Computed values

With hybrid DFT (HSE06), we obtain for hydrogen replacing nitrogen in wurtzite AlN (space group P6₃mc, no. 186) (charge -1, 1 unpaired electron, H relaxed off the site, like an interstitial beside a vacancy) (remark: from a small supercell, whose images affect the defect strongly) a hydrogen–aluminum separation for the 6th closest Al in the combined coordination environment of H and its unrelaxed site of 3.18 Å.